Calculated properties

## NbGa3Ca3Si2O14 in P321
r2SCAN results
largest linear electro-optic coefficient: 0.83 pm/V
(n³r)_max: 4.92 pm/V
max. EO figure of merit n³r/εr (εr parallel to the field): 0.24 pm/V

## Ba3ZnB5O14P in Pmn21
r2SCAN results
largest linear electro-optic coefficient: 1.52 pm/V
(n³r)_max: 7.42 pm/V
max. EO figure of merit n³r/εr (εr parallel to the field): 0.87 pm/V

## Ga2S3 in Imm2
r2SCAN results
largest linear electro-optic coefficient: 4.03 pm/V
(n³r)_max: 50.9 pm/V
max. EO figure of merit n³r/εr (εr parallel to the field): 5.47 pm/V

## 15R-SiC
r2SCAN results
largest linear electro-optic coefficient: 0.34 pm/V
(n³r)_max: 5.74 pm/V
max. EO figure of merit n³r/εr (εr parallel to the field): 0.58 pm/V